{"formula": "freestanding (101)-oriented tetragonal HfO2 (P42/nmc) thin film with a thickness of 5 cation layers", "case": "indices for (a, b, c) = (3.6, 3.6, 5.2) Å, 4 HF(ads) per 45 Å² on each side", "xc": "r2SCAN+rVV10", "remark": "not checked against measurements; it may have no barrier to the lower form; sensitive to the arrangement of H; only metastable", "spacing between cation layers 1 and 2 (counted from the face with the higher vacuum level) [Å]": 2.983, "spacing between cation layers 2 and 3 (counted from the face with the higher vacuum level) [Å]": 2.959, "spacing between cation layers 3 and 4 (counted from the face with the higher vacuum level) [Å]": 2.962, "spacing between cation layers 4 and 5 (counted from the face with the higher vacuum level) [Å]": 2.984}
{"formula": "substrate-free Hf0.5Zr0.5O2 film with a thickness of 8 cation layers, cut parallel to the (011) plane of the polar Pca21 crystal", "case": "bare slab with optimized in-plane lattice, c as the polar axis, Hf planes alternating with Zr planes, areas and positive/negative faces defined as cut", "xc": "r2SCAN+rVV10", "remark": "not checked against measurements; the film left that phase as it relaxed, and what it became depends on the search", "spacing between cation layers 1 and 2 (counted from the polarization's positive face) [Å]": 1.093, "spacing between cation layers 2 and 3 (counted from the polarization's positive face) [Å]": 2.604, "spacing between cation layers 3 and 4 (counted from the polarization's positive face) [Å]": 1.218, "spacing between cation layers 4 and 5 (counted from the polarization's positive face) [Å]": 2.533, "spacing between cation layers 5 and 6 (counted from the polarization's positive face) [Å]": 1.217, "spacing between cation layers 6 and 7 (counted from the polarization's positive face) [Å]": 2.604}
{"formula": "substrate-free ZrO2 film with a thickness of 8 cation layers, cut parallel to the (101) plane of the polar Pca21 crystal", "case": "P ∥ c, 5 H2O(ads) per face, 37 Å² cell", "xc": "r2SCAN+rVV10", "remark": "not checked against measurements; it may have no barrier to the lower form; only metastable", "spacing between cation layers 1 and 2 (counted from the polarization's positive face) [Å]": 1.667, "spacing between cation layers 2 and 3 (counted from the polarization's positive face) [Å]": 1.884, "spacing between cation layers 3 and 4 (counted from the polarization's positive face) [Å]": 1.855, "spacing between cation layers 4 and 5 (counted from the polarization's positive face) [Å]": 1.844, "spacing between cation layers 5 and 6 (counted from the polarization's positive face) [Å]": 1.850, "spacing between cation layers 6 and 7 (counted from the polarization's positive face) [Å]": 1.848}